First-principles data

Pca2₁ HfO2 with 6.25% Mg on cation sites, compensated by vacancies on 3.12% of O sites, one Hf30Mg2O62 quasi-random supercell as a single-domain (001) film, equibiaxial strain of -2%, Voigt axes set with 1 on the long axis and 3 on the polarization vector counted from the fluorite structure | r2SCAN (remark: not checked against measurements) | second-order elastic constant C44 78 GPa | second-order elastic constant C55 87 GPa | second-order elastic constant C66 121 GPa
Pca2₁ ZrO2 with 3.12% Al on cation sites and 1.56% H on anion sites, cell and ions relaxed to zero stress, single Zr31AlO63H SQS cell, single-domain state, 1 along the long axis, 3 along P measured from the fluorite phase | HSE06 (remark: not checked against measurements) | second-order elastic constant C44 88 GPa | second-order elastic constant C55 75 GPa | second-order elastic constant C66 116 GPa
non-centrosymmetric orthorhombic Pca21 HfO2 co-substituted with N on 1.56% of the anion positions and H on 1.56% of the anion positions, at zero stress, Hf32O62NH supercell without domain walls, tensor axes: 1 long axis, 3 along P (P = 0 in fluorite) | r2SCAN+rVV10 (remark: not checked against measurements) | second-order elastic constant C44 96 GPa | second-order elastic constant C55 99 GPa | second-order elastic constant C66 138 GPa
Pca2₁ Hf0.25Zr0.75O2 with 6.25% Y on cation sites, compensated by vacancies on 1.56% of O sites, cell and ions relaxed to zero stress, single Zr23Hf7Y2O63 SQS cell, single-domain state, 1 along the long axis, 3 along P measured from the fluorite phase | LDA (remark: not checked against measurements) | second-order elastic constant C44 83 GPa | second-order elastic constant C55 83 GPa | second-order elastic constant C66 118 GPa
Pca2₁ HfO2 with 6.25% Nd on cation sites, compensated by vacancies on 1.56% of O sites, one Hf30Nd2O63 quasi-random supercell as a single-domain (001) film, equibiaxial strain of 0%, Voigt axes set with 1 on the long axis and 3 on the polarization vector counted from the fluorite structure | r2SCAN+rVV10 (remark: not checked against measurements) | second-order elastic constant C44 92 GPa | second-order elastic constant C55 85 GPa | second-order elastic constant C66 122 GPa
Ba,W-codoped polar orthorhombic ZrO2 (Pca2₁) with 3.12% Ba and 3.12% W on the cation sites, cell and ions relaxed to zero stress, single Zr30BaWO64 SQS cell, single-domain state, 1 along the long axis, 3 along P measured from the fluorite phase | r2SCAN (remark: not checked against measurements) | second-order elastic constant C44 79 GPa | second-order elastic constant C55 66 GPa | second-order elastic constant C66 106 GPa
Sr,Ta-codoped polar orthorhombic Hf0.5Zr0.5O2 (Pca2₁) with 6.25% Sr and 12.5% Ta on the cation sites, cell and ions relaxed to zero stress, single Hf13Zr13Ta4Sr2O64 SQS cell, single-domain state, 1 along the long axis, 3 along P measured from the fluorite phase | r2SCAN (remark: not checked against measurements) | second-order elastic constant C44 79 GPa | second-order elastic constant C55 67 GPa | second-order elastic constant C66 104 GPa
Pca2₁ ZrO2 with 6.25% Eu on cation sites, compensated by vacancies on 1.56% of O sites, cell and ions relaxed to zero stress, single Zr30Eu2O63 SQS cell, single-domain state, 1 along the long axis, 3 along P measured from the fluorite phase | PBEsol (remark: not checked against measurements) | second-order elastic constant C44 70 GPa | second-order elastic constant C55 72 GPa | second-order elastic constant C66 105 GPa
Pca2₁ Hf0.5Zr0.5O2 with 6.25% Al on cation sites and 3.12% F on anion sites, cell and ions relaxed to zero stress, single Hf15Zr15Al2O62F2 SQS cell, single-domain state, 1 along the long axis, 3 along P measured from the fluorite phase | LDA (remark: not checked against measurements) | second-order elastic constant C44 85 GPa | second-order elastic constant C55 85 GPa | second-order elastic constant C66 120 GPa
Pca2₁ HfO2 with 18.8% Ho on cation sites, compensated by vacancies on 4.69% of O sites, cell and ions relaxed to zero stress, single Hf26Ho6O61 SQS cell, single-domain state, 1 along the long axis, 3 along P measured from the fluorite phase | r2SCAN+rVV10 (remark: not checked against measurements; the polar phase is strongly distorted) | second-order elastic constant C44 76 GPa | second-order elastic constant C55 63 GPa | second-order elastic constant C66 85 GPa
Sr,Nb-codoped polar orthorhombic Hf0.5Zr0.5O2 (Pca2₁) with 6.25% Sr and 12.5% Nb on the cation sites, cell and ions relaxed to zero stress, single Hf13Zr13Nb4Sr2O64 SQS cell, single-domain state, 1 along the long axis, 3 along P measured from the fluorite phase | r2SCAN+rVV10 (remark: not checked against measurements) | second-order elastic constant C44 79 GPa | second-order elastic constant C55 73 GPa | second-order elastic constant C66 107 GPa
Sc,Mo-codoped polar orthorhombic Hf0.5Zr0.5O2 (Pca2₁) with 12.5% Sc and 6.25% Mo on the cation sites, cell and ions relaxed to zero stress, single Hf13Zr13Sc4Mo2O64 SQS cell, single-domain state, 1 along the long axis, 3 along P measured from the fluorite phase | r2SCAN+rVV10 (remark: not checked against measurements) | second-order elastic constant C44 85 GPa | second-order elastic constant C55 77 GPa | second-order elastic constant C66 116 GPa
Al,Mo-codoped polar orthorhombic Hf0.5Zr0.5O2 (Pca2₁) with 12.5% Al and 6.25% Mo on the cation sites, cell and ions relaxed to zero stress, single Hf13Zr13Al4Mo2O64 SQS cell, single-domain state, 1 along the long axis, 3 along P measured from the fluorite phase | PBEsol (remark: not checked against measurements) | second-order elastic constant C44 63 GPa | second-order elastic constant C55 42 GPa | second-order elastic constant C66 85 GPa
polar orthorhombic (Pca21) HfO2 with La on 6.25% of the cation sites and V on 6.25% of the cation sites, stress-free, one quasi-random Hf28La2V2O64 cell, single domain, axis 1 the long one and 3 along the polarization as counted from fluorite | LDA (remark: not checked against measurements) | second-order elastic constant C44 74 GPa | second-order elastic constant C55 67 GPa | second-order elastic constant C66 96 GPa
polar orthorhombic (Pca21) HfO2 with La on 6.25% of the cation sites and compensating vacancies on 1.56% of the O sites, with the dopants filling adjacent cation planes in turn, normal to the polar phase's b axis, stress-free, Hf30La2O63 cell, single domain, axis 1 the long one and 3 along the polarization as counted from fluorite | HSE06 (remark: not checked against measurements) | second-order elastic constant C44 92 GPa | second-order elastic constant C55 74 GPa | second-order elastic constant C66 115 GPa
Sr,Ta-codoped polar orthorhombic ZrO2 (Pca2₁) with 6.25% Sr and 12.5% Ta on the cation sites, cell and ions relaxed to zero stress, single Zr26Ta4Sr2O64 SQS cell, single-domain state, 1 along the long axis, 3 along P measured from the fluorite phase | LDA (remark: not checked against measurements) | second-order elastic constant C44 77 GPa | second-order elastic constant C55 78 GPa | second-order elastic constant C66 109 GPa